First-principles data

compound  space group  method  enthalpy of formation [eV per atom]
Ba3SrY2Sb2O12  R3  r2SCAN  -2.94
hexagonal In4Sc5  P63/mcm, #193  r2SCAN  -0.50
monoclinic C6LaY2  C2/m, #12  r2SCAN  -0.34
orthorhombic In3La2Ni4  Cmce, #64  r2SCAN  -0.37
orthorhombic AlMg4Sr  Pmma, #51  r2SCAN  -0.07
ZrTi2Nb  P4/mmm  r2SCAN  0.04
tetragonal CuGeRh  P4/nmm, #129  r2SCAN  -0.32
orthorhombic AgBr3Fr4  Cmmm, #65  r2SCAN+rVV10  -1.38
orthorhombic Br3ClHgRb2  Immm, #71  r2SCAN+rVV10  -1.45
La4Ce3NdN8  R-3m  r2SCAN  -1.60
hexagonal GaSb3Zr5  P63/mcm, #193  r2SCAN  -0.87
cubic Br6CrCs2  Fm-3m, #225  r2SCAN+U+rVV10  -1.36